Task: estimate the r2SCAN ΔSCF on r2SCAN+rVV10 geometries result for a surface W atom (bonded to 10 W, and to F of the adsorbate; level with the adsorbate-free surface's top heavy atom; one of 4 alike) beside the adsorbed product of the step MoF6 → MoF5* + F* on bare W(110) (coverage 0.88 per nm²) (remark: its lab check passed, but had no case like this; the product may have lower forms).
Answer: W 4f7/2 core-level binding energy (CLBE, Fermi-level reference, aligned to one measured peak) 31.42 eV, ΔE_B(W 4f7/2) relative to the substrate line 0.03 eV, W 4f7/2 initial-state shift vs. the substrate line 0.22 eV and final-state contribution to the W 4f7/2 core-level shift relative to the substrate peak -0.19 eV